Computed values

According to PBEsol+SOC, Al2Sn2TiW (space group Cc) (remark: doubtful: it includes the strain energy of another functional's geometry) has a heat of formation of -0.01 eV atom⁻¹. According to r²SCAN+D3(BJ), TiP-type hafnium monophosphide has a heat of formation of -1.48 eV atom⁻¹. According to PBEsol, Al2Ga2O8Si (space group C2/m) (remark: doubtful: it includes the strain energy of another functional's geometry) has a heat of formation of -2.54 eV atom⁻¹. At the PBE+D3(BJ) level, an atomically thin sheet of MoS3Se3W2 (space group Cm) (layer count 1) shows a heat of formation of -0.69 eV atom⁻¹. At the PET-OMAD-S+D3(BJ) (machine-learned potential) level, an atomically thin sheet of BiSbTe3 (space group P2_1/m) (layer count 1) shows a heat of formation of -0.03 eV atom⁻¹. According to SevenNet-l3i5 (machine-learned potential), GaIn3P2Sb2 (space group Fmm2) has a heat of formation of -0.19 eV atom⁻¹. According to MACE-MPA-0 (machine-learned potential), CoRuSi2 (space group P2_1) has a heat of formation of -0.62 eV atom⁻¹. At the r²SCAN+rVV10 level, In2O5P (space group P-1) (remark: doubtful: it includes the strain energy of another functional's geometry) shows a heat of formation of -2.19 eV atom⁻¹. According to PBEsol, Al3As2InP2 (space group Pm) has a heat of formation of -0.42 eV atom⁻¹. At the PBE level, SiGe3C2O2S2 (space group P1) shows a heat of formation of -0.33 eV atom⁻¹. According to PET-MAD-S 1.6 (machine-learned potential), BiGeSb3SnTe8 (space group Cm) (remark: doubtful: it includes the strain energy of another functional's geometry) has a heat of formation of -0.15 eV atom⁻¹. At the PBE level, an atomically thin sheet of MoNbSe4 (space group Cm) (layer count 1) (remark: doubtful: it includes the strain energy of another functional's geometry) shows a heat of formation of -0.75 eV atom⁻¹.